DFT results

Zr2Be2Ba4NaB6O18Cl3 (P42nm, tetragonal) was studied in r2SCAN meta-GGA, where its static dielectric constant ε0 equals 11.0.

In experiments on AlF3 (phase not stated), the thermal conductivity is 0.31 W/(m K) (cross-plane, 0.194-0.544 um film on sapphire). Within r2SCAN meta-GGA, alpha-AlF3 (R-3c, rhombohedral) (temperature: 300) is found to have a largest principal value of the r2SCAN BTE lattice thermal conductivity tensor at 300 K of 25.65 W/mK, an average lattice thermal conductivity κL at 300 K without isotope scattering (Boltzmann transport equation, r2SCAN) of 20.70 W/mK, a relative weight of four-phonon processes in the scattering of heat-conducting phonons at 300 K (r2SCAN Boltzmann transport) of 7.2 %, a cutoff MFP giving half of the total lattice thermal conductivity at 300 K by the BTE with the r2SCAN meta-GGA of 12.6 nm, a lattice contribution to the thermal conductivity along a at 300 K (Boltzmann transport, r2SCAN functional) of 18.22 W/mK and a r2SCAN lattice thermal conductivity κL in the b direction at 300 K from the phonon Boltzmann equation of 18.22 W/mK.

Within HSE06, on the structure from r2SCAN, TiNiNa2O4 (P2/m, monoclinic) is found to have an optical dielectric constant of 3.92.

Within r2SCAN meta-GGA, Pd5BH4 (C2/m, monoclinic) is found to have a bulk elastic modulus of 155 GPa.

Within phonons alone in r2SCAN, at 300 K, Rh2Si (Pnma, orthorhombic) is found to have an electronic mean free path ℓ at T = 300 K from r²SCAN, with any spin–orbit coupling correction included of 3.2 nm and an electron-phonon resistivity ρe-ph at T = 300 K of 53.91 μΩ-cm.

Zn3Pd7 (P4/mmm, tetragonal) was studied in DFT-LDA, where its bulk elastic modulus equals 203 GPa.

Mn3VTa2(10-14) surface (P-3m1, trigonal) (NSP calculation) was studied in r2SCAN meta-GGA, where its surface energy equals 3.54 J/m2.

GaZnPS (R3m, rhombohedral) (temperature: 300, grain: 20) was studied in Boltzmann equation in r2SCAN, where its orientation-averaged phonon thermal conductivity at 300 K from r²SCAN Boltzmann transport calculations equals 24.43 W/mK, its lowest principal lattice thermal conductivity at 300 K from the phonon Boltzmann equation with r2SCAN force constants equals 20.31 W/mK, its ratio of κL in the most conductive direction to that in the least conductive at 300 K (Boltzmann transport, r²SCAN) equals 1.30, its mean ratio of phonon line width to phonon frequency at 300 K (DFT-BTE, r2SCAN) equals 1.32 %, its proportion of κL due to wave-like phonon tunnelling at 300 K (Boltzmann equation, r2SCAN) equals 1.60 % and its r²SCAN κl,avg at T = 300 K and grain size d = 20 nm equals 4.03 W/mK.

Within r2SCAN+rVV10, Ge2Te3 (C2, monoclinic) is found to have a formation energy from the elements of -0.03 eV per atom.

Within r2SCAN+D4, TiSe5 (Cmcm) is found to have a bulk elastic modulus of 30 GPa.

Within Meep, on r2SCAN with the gap of HSE06, Al2CaC2 (P-3m1, trigonal) (gap: HSE06) is found to have a mask's best-focus shift between two pitches of 12.0 nm and an image contrast of the mask's dense lines of 99.7 %.

Nb2Au3Cu3Se8 (P-43m, cubic) was studied in r2SCAN meta-GGA, where its formation energy from the elements equals -0.51 eV per atom.